Calculations on ordered Hf₀.₇₅Zr₀.₂₅ [P6₃/mmc, no. 194] with r2SCAN yield an ε2 at 3 eV excluding the intraband (Drude) term of 19 and an ε2 at 5 eV excluding the intraband (Drude) term of 6.5.
Calculations on La3Ag [Imm2] with r2SCAN yield an ε2 at 0.5 eV excluding the intraband (Drude) term of 153, an ε2 at 0.75 eV excluding the intraband (Drude) term of 87, an ε2 at 1 eV excluding the intraband (Drude) term of 46, an ε2 at 1.25 eV excluding the intraband (Drude) term of 37, an ε2 at 1.5 eV excluding the intraband (Drude) term of 35 and an ε2 at 2 eV excluding the intraband (Drude) term of 18.
With r2SCAN, we obtain for In₃PtPd₂Zr₃ [P6̄2m, no. 189] an ε2 at 0.5 eV excluding the intraband (Drude) term of 17, an ε2 at 0.75 eV excluding the intraband (Drude) term of 28, an ε2 at 1 eV excluding the intraband (Drude) term of 23, an ε2 at 1.25 eV excluding the intraband (Drude) term of 28, an ε2 at 1.5 eV excluding the intraband (Drude) term of 28 and an ε2 at 2 eV excluding the intraband (Drude) term of 27.
Calculations on SrAu12Al6 [R-3m] with r2SCAN yield an ε2 at 3 eV excluding the intraband (Drude) term of 5.8 and an ε2 at 5 eV excluding the intraband (Drude) term of 4.3.
With r2SCAN, we obtain for ordered Sr₀.₅Ca₀.₅Mg₂ [F4̄3m, no. 216] an ε2 at 0.5 eV excluding the intraband (Drude) term of 53, an ε2 at 0.75 eV excluding the intraband (Drude) term of 50, an ε2 at 1 eV excluding the intraband (Drude) term of 46, an ε2 at 1.25 eV excluding the intraband (Drude) term of 23, an ε2 at 1.5 eV excluding the intraband (Drude) term of 12 and an ε2 at 2 eV excluding the intraband (Drude) term of 4.7.
Calculations on Sc2AgSn4 [I4/mmm] with r2SCAN yield an ε2 at 0.5 eV excluding the intraband (Drude) term of 24, an ε2 at 0.75 eV excluding the intraband (Drude) term of 24, an ε2 at 1 eV excluding the intraband (Drude) term of 27, an ε2 at 1.25 eV excluding the intraband (Drude) term of 36, an ε2 at 1.5 eV excluding the intraband (Drude) term of 33 and an ε2 at 2 eV excluding the intraband (Drude) term of 24.
With r2SCAN, we obtain for Y3Mg3Zn2Al [P-62m] an ε2 at 3 eV excluding the intraband (Drude) term of 8.6 and an ε2 at 5 eV excluding the intraband (Drude) term of 6.4.
Calculations on Ca2CuIn8 [P4/mmm] with r2SCAN yield an ε2 at 3 eV excluding the intraband (Drude) term of 6.9 and an ε2 at 5 eV excluding the intraband (Drude) term of 4.3.
With r2SCAN, we obtain for Mo₆VNb₅ [Immm, no. 71] an ε2 at 3 eV excluding the intraband (Drude) term of 20 and an ε2 at 5 eV excluding the intraband (Drude) term of 19.
With r2SCAN, we obtain for ThCr2Si2-type BaPd2As2 [I4/mmm] an ε2 at 3 eV excluding the intraband (Drude) term of 5.4 and an ε2 at 5 eV excluding the intraband (Drude) term of 6.6.
Calculations on Ag₂Pd₃Ca₄ [C2/m, no. 12] with r2SCAN yield an ε2 at 0.5 eV excluding the intraband (Drude) term of 44, an ε2 at 0.75 eV excluding the intraband (Drude) term of 27, an ε2 at 1 eV excluding the intraband (Drude) term of 25, an ε2 at 1.25 eV excluding the intraband (Drude) term of 26, an ε2 at 1.5 eV excluding the intraband (Drude) term of 18 and an ε2 at 2 eV excluding the intraband (Drude) term of 10.
Calculations on TaTiN [P4/mmm, no. 123] with r2SCAN yield an ε2 at 3 eV excluding the intraband (Drude) term of 19 and an ε2 at 5 eV excluding the intraband (Drude) term of 10.